A divacancy (V2) in cubic diamond (carbon) (net spin 1 μB at charge +1 and 2 μB at charge 0) was studied in HSE06 hybrid DFT (remark: the spin is unsure), where its transition level above valence band (+1/0) equals 0.99 eV and its transition level below conduction band (+1/0) equals 4.30 eV.
A complex of a carbon-on-silicon antisite and a magnesium-on-silicon substitution in 4H-silicon carbide [P6_3mc] (on the hexagonal site of Si and the quasi-cubic site of Si, net spin 3 μB at charge +1 and 2 μB at charge 0) was studied in HSE06 hybrid DFT (remark: the spin is unsure), where its transition level above valence band (+1/0) equals 0.32 eV and its transition level below conduction band (+1/0) equals 2.82 eV.
Interstitial Pt in cubic SrTiO3 [Pm-3m] was studied in HSE06 hybrid DFT (remark: a lower state may be missing; spin-orbit coupling matters here, and is left out; less sure for a partly filled d or f shell; a charge may not be stable; the host's gap is unsure; this method missed its lab check), where its transition level above valence band (+4/+3) equals 0.22 eV and its transition level below conduction band (+4/+3) equals 3.12 eV.
A palladium interstitial in ordered Hf0.5Zr0.5O2 [P2_1] (an ordered alloy) was studied in HSE06 hybrid DFT (remark: a lower state may be missing; less sure for a partly filled d or f shell; the host's gap may be too narrow; the guest may have taken a host atom's site; this method missed its lab check), where its transition level above valence band (0/-2) equals 4.48 eV and its transition level below conduction band (0/-2) equals 1.25 eV.
I on S's site in galena (PbS) [Fm-3m] was studied in DD-RSH-CAM + a hydrogenic model with r²SCAN's band mass (remark: spin-orbit coupling matters here, and is left out; this method missed its lab check), where its transition level above valence band (+1/0) equals 0.59 eV and its transition level below conduction band (+1/0) equals 0.00 eV.
A zirconium-on-antimony substitution in BiSbTe3 [P2/m] (an ordered alloy) was studied in HSE06 + a hydrogenic model with r²SCAN's band mass (remark: an unsure finite-size correction; spin-orbit coupling matters here, and is left out; less sure for a partly filled d or f shell; this method missed its lab check), where its transition level above valence band (+1/0) equals 0.63 eV and its transition level below conduction band (+1/0) equals 0.00 eV.
When GaAs (F-43m) is measured, the defect level above the valence band is 0.397 eV (for Au, acceptor, substitutional, DLTS) and the defect level above the valence band is 0.05 eV (for Au, acceptor, Hall effect). A gold-on-gallium substitution in gallium arsenide (GaAs) (net spin 2 μB at charge 0 and 1 μB at charge -1) was studied in HSE06 hybrid DFT (remark: the spin is unsure), where its transition level above valence band (0/-1) equals 0.41 eV and its transition level below conduction band (0/-1) equals 0.94 eV.
A rhodium-on-indium substitution in ordered In0.25Al0.75As [P-43m] (an ordered alloy) was studied in HSE06 hybrid DFT (remark: less sure for a partly filled d or f shell), where its transition level above valence band (+1/0) equals 0.61 eV, its transition level below conduction band (+1/0) equals 1.55 eV, its transition level above valence band (0/-1) equals 0.90 eV and its transition level below conduction band (0/-1) equals 1.25 eV.